First-principles data

According to r2SCAN, an O vacancy (charge +1; the missing O was bonded to 1 Ga and 2 Zn; nearest metals Zn at 1.8 Å, Zn at 2.6 Å, Ga at 3.5 Å, Zn at 3.6 Å and Zn at 3.6 Å) in InGaZnO4 in the amorphous phase (remark: not checked against measurements; a learned potential made the glass; it may ionize in a larger cell; this form is never the stable one in HSE06) has an RMS field spread σB of the whole In, Ga and H EPR hyperfine pattern about its center of gravity of 8.9 mT, a standard deviation of the full EPR spectrum due to In, Ga and H hyperfine splittings excluding the largest-contributing nucleus of 7.6 mT and a fractional spin participation ratio in a supercell of approximately 170 atoms of 0.031.
According to r2SCAN on HSE06 geometries, a nearest-neighbor Al_Si–F_i pair in α-quartz SiO2 in P3221 (charge +1, spin 1/2, about C1 symmetry, nucleus: O with 2 Si at 1.59 to 1.63 Å, 2.62 Å from the atom with the most spin) (remark: a lower, rearranged state exists; HSE06, which gave the structure, may spread the hole too far) has a nuclear quadrupole coupling constant of ¹⁷O of -4.94 MHz and a spin density integrated over the atom's Voronoi cell of 0.026 electrons.